Simulation summary

We ran r2SCAN+D3(BJ) on In2AlGaO6 (Cm) (remark: doubtful) and found that its hole effective mass (harmonic mean over directions) is 1.577 m0.
When HfTiS4 (P2_1) is calculated with r²SCAN, the hole effective mass (harmonic mean over directions) is 0.426 m0.
When InAl4As3Sb2 (C2) is calculated with r²SCAN, the hole effective mass (harmonic mean over directions) is 0.217 m0.
When SrBeSbH (P3m1) is calculated with r2SCAN+D3(BJ)-ATM, the hole effective mass (harmonic mean over directions) is 0.438 m0.
We ran optB88-vdW on an isolated sheet of MgTeMoO6 (P2_12_12) (2-layer stack) (remark: doubtful) and found that its hole effective mass (harmonic mean over directions) is 3.302 m0.
We ran r²SCAN on KIrS2 (P-3m1) and found that its hole effective mass (harmonic mean over directions) is 0.956 m0.
When an isolated sheet of Te2Se (P6_3mc) (thickness 1 layer) is calculated with LDA (VWN), the hole effective mass (harmonic mean over directions) is 0.701 m0.
When Pb2Ca2SbBiS (I4mm) is calculated with rSCAN, the hole effective mass (harmonic mean over directions) is 0.385 m0.
When AgTeI (C2/m) is calculated with HISS+SOC (remark: doubtful), the hole effective mass (harmonic mean over directions) is 0.271 m0.
When CsKScInO4 (P-1) is calculated with r²SCAN (remark: doubtful), the hole effective mass (harmonic mean over directions) is 1.192 m0.
We ran MS-PBEl on Sn3S4Se2 (R3) (remark: doubtful) and found that its hole effective mass (harmonic mean over directions) is 0.654 m0.
We ran SCAN+rVV10 on K3RbCdP2 (R3m) and found that its hole effective mass (harmonic mean over directions) is 2.304 m0 and its energy of mixing ΔE_mix (reference states: Rb4CdP2 and K4CdP2, both in space group R-3m) is 3.319 meV/atom.
When In2Al2Te5S (Cm) is calculated with rVV10, the hole effective mass (harmonic mean over directions) is 0.530 m0, the Voigt–Reuss–Hill shear modulus is 11.10 GPa, the Young's modulus E in the Hill approximation is 29.24 GPa, the highest Γ-point phonon frequency of the simulation cell is 327.7 cm-1, the energy of mixing ΔE_mix (reference states: InAlS3 and InAlTe3, both in space group Cmc21) is 34.12 meV/atom and the polycrystalline Poisson's ratio ν (Hill average) is 0.317.
When Cs2HfBr4ClI (I4mm) is calculated with vdW-DF-cx, the hole effective mass (harmonic mean over directions) is 0.809 m0 and the energy of mixing ΔE_mix (reference states: Cs2HfBr5I and Cs2HfCl5I, both in space group I4mm) is 2.445 meV/atom.
We ran AM05 on Mg2CdZn2Te5 (I-4m2) and found that its hole effective mass (harmonic mean over directions) is 0.301 m0.
When AlGeP (P3m1) is calculated with DFT-LDA, the hole effective mass (harmonic mean over directions) is 0.155 m0.